Crystal, Symmetry, System, Theory, Average volume per atom [Å³ per atom]
InGa2AlO6, No. 146, -2.25% uniaxial strain along [1-100], SevenNet-0 (machine-learned potential), 10.4
Ti2N2O, No. 36, -, LDA, 15.9